KIrSe2 (R-3m), on the lattice of KIrS2 by HSE06 -> stiffness matrix element C33 118.0 GPa, stiffness matrix element C44 56.96 GPa, Poisson's ratio (Voigt–Reuss–Hill average) 0.322, polycrystalline longitudinal sound velocity 4.655 km/s, polycrystalline transverse sound velocity 2.384 km/s, Debye temperature from elastic wave velocities 293.3 K
SrMgS2O8 (R-3) by PBEsol -> stiffness matrix element C33 79.13 GPa, stiffness matrix element C44 41.71 GPa, Poisson's ratio (Voigt–Reuss–Hill average) 0.240, polycrystalline longitudinal sound velocity 5.583 km/s, polycrystalline transverse sound velocity 3.267 km/s, Debye temperature from elastic wave velocities 475.5 K
AlCr₂V₃ (No. 123) by PBEsol -> stiffness matrix element C33 287.5 GPa, stiffness matrix element C44 43.93 GPa, Poisson's ratio (Voigt–Reuss–Hill average) 0.348, polycrystalline longitudinal sound velocity 6.788 km/s, polycrystalline transverse sound velocity 3.276 km/s, Debye temperature from elastic wave velocities 470.7 K
PtRh₅ (No. 189), using the Pd₅Pt cell parameters by r2SCAN -> stiffness matrix element C33 266.9 GPa, stiffness matrix element C44 43.42 GPa, Poisson's ratio (Voigt–Reuss–Hill average) 0.324, polycrystalline longitudinal sound velocity 4.709 km/s, polycrystalline transverse sound velocity 2.405 km/s, Debye temperature from elastic wave velocities 325.0 K
BaLaTi2C5 (P4/mmm) by r2SCAN -> stiffness matrix element C33 160.0 GPa, stiffness matrix element C44 55.83 GPa, Poisson's ratio (Voigt–Reuss–Hill average) 0.297, polycrystalline longitudinal sound velocity 6.283 km/s, polycrystalline transverse sound velocity 3.377 km/s, Debye temperature from elastic wave velocities 446.6 K
ScPbIO6 (P312), on the lattice of GaPbIO6 by r2SCAN -> stiffness matrix element C33 133.2 GPa, stiffness matrix element C44 44.60 GPa, Poisson's ratio (Voigt–Reuss–Hill average) 0.365, polycrystalline longitudinal sound velocity 5.283 km/s, polycrystalline transverse sound velocity 2.434 km/s, Debye temperature from elastic wave velocities 339.5 K
chalcopyrite magnesium germanium diarsenide, P = 0.5 GPa by LDA -> stiffness matrix element C33 72.69 GPa, stiffness matrix element C44 36.85 GPa, Poisson's ratio (Voigt–Reuss–Hill average) 0.320, polycrystalline longitudinal sound velocity 4.746 km/s, polycrystalline transverse sound velocity 2.444 km/s, Debye temperature from elastic wave velocities 281.7 K
AgAl₃Ni₂ (No. 156) by r2SCAN -> stiffness matrix element C33 268.5 GPa, stiffness matrix element C44 47.29 GPa, Poisson's ratio (Voigt–Reuss–Hill average) 0.332, polycrystalline longitudinal sound velocity 5.628 km/s, polycrystalline transverse sound velocity 2.820 km/s, Debye temperature from elastic wave velocities 392.8 K
Pd₂RuSi₄W₂ (No. 156) by r2SCAN -> stiffness matrix element C33 245.3 GPa, stiffness matrix element C44 51.35 GPa, Poisson's ratio (Voigt–Reuss–Hill average) 0.366, polycrystalline longitudinal sound velocity 5.176 km/s, polycrystalline transverse sound velocity 2.380 km/s, Debye temperature from elastic wave velocities 314.2 K
strontium dichloride (No. 166) by r²SCAN+D3(BJ) -> stiffness matrix element C33 16.33 GPa, stiffness matrix element C44 6.91 GPa, Poisson's ratio (Voigt–Reuss–Hill average) 0.313; vs experimental value: SrCl2 (fluorite, Fm-3m): Poisson's ratio = 0.313 (300 K, Hill average of single-crystal constants, pulse ultrasonic elastic constants)
GeMgO₆Te (No. 149) by HSE06 -> stiffness matrix element C33 172.4 GPa, stiffness matrix element C44 56.36 GPa, Poisson's ratio (Voigt–Reuss–Hill average) 0.263, polycrystalline longitudinal sound velocity 6.644 km/s, polycrystalline transverse sound velocity 3.768 km/s, Debye temperature from elastic wave velocities 564.7 K
3R-copper scandium oxide by PBEsol -> stiffness matrix element C33 392.2 GPa, stiffness matrix element C44 18.58 GPa, Poisson's ratio (Voigt–Reuss–Hill average) 0.359, polycrystalline longitudinal sound velocity 6.729 km/s, polycrystalline transverse sound velocity 3.152 km/s, Debye temperature from elastic wave velocities 453.9 K